Simulation summary

When Ti (P63/mmc) is measured, the work function is 4.1 eV (photoelectric). When a (10-11) slab of Ti [No. 191] (11.4 Å film) is calculated with HSE06, the WF is 4.02 eV.

We ran HSE06 on a (100) slab of Bi2O2Se [No. 15] (16.5 Å film) and found that its calculated bandgap energy is 2.17 eV.

We ran rVV10 on ZnSn2O3 [No. 59] and found that its compression modulus is 29 GPa.

We ran SCAN+rVV10 on a (110) slab of Zn4Ag4Au [No. 139] (18.6 Å film) and found that its WF is 4.55 eV.

We ran HSE06+D3(BJ) on a Vac_H^{0} center (site 1 of 3) in Be2H3BO5 [No. 1] (33-atom cell, from the pure elements) (remark: doubtful: it includes the strain energy of another functional's geometry) and found that its defect formation energy is 3.64 eV.

When an As_Al^{0} center (site 1 of 5) in Al5GaAs5Sb [No. 156] (48-atom cell) is calculated with r2SCAN, the mean outward relaxation of the nearest neighbours around the defect is 0.130 Å and the maximum host-atom displacement is 0.137 Å.

We ran LDA on a Mn_Re center (7-fold site) in ReI3 [No. 11] (1 in 6) and found that its total magnetization of the cell is 0.001 Bohr magnetons and its maximum spin magnetic moment on a single atom is 1.637 Bohr magnetons.

We ran PBEsol+DMFT on a Va_Ti^{0} center in VTi3Te8 [No. 166] (24-atom cell) and found that its largest persistent d-electron local moment in the paramagnet is 1.958 Bohr magnetons and its largest unscreened (instantaneous) d-shell local moment is 2.538 Bohr magnetons.

When a Mn_Nb center in NbZr2Si2 [No. 127] (1 in 6) is calculated with r²SCAN+rVV10, the electronic DOS in a window of about ±0.4 eV centered on the Fermi energy is 0.470 states/eV per atom, the spin polarization P close to the Fermi level is -3.19 %, the total magnetization of the cell is 3.379 Bohr magnetons and the maximum spin magnetic moment on a single atom is 3.890 Bohr magnetons.

We ran PBEsol on the (11-20) surface of wurtzite AlAs [P63mc] (10.0 Å film) and found that its surface energy per unit area is 0.74 J m⁻².

When a Se_i^{0} center in Y8PSe4S3 [No. 166] (32-atom cell, from the pure elements) is calculated with HSE06 (remark: doubtful: it includes the strain energy of another functional's geometry), the defect formation energy is 2.37 eV.

When AlLiRb2F6 [No. 164] is calculated with HSE06, the calculated smallest direct gap is 9.125 eV.

When AsSeCl [No. 156] is calculated with r²SCAN+D3(BJ), the calculated smallest direct gap is 1.387 eV.

When a N_C center (site 2 of 2) in MoTiC [No. 160] (1 in 8) is calculated with r²SCAN+SOC (remark: doubtful: it includes the strain energy of another functional's geometry), the energy of substitution is -1.27 eV.

When HgCu2GeTe2S2 [No. 42] is calculated with optB88-vdW, the cell volume per atom is 24.9 A^3/atom.

When the (11-20) surface of Ga5N2P2Sb [R3m] (3.6 Å film) is calculated with PBEsol, the surface energy per unit area is 0.28 J m⁻².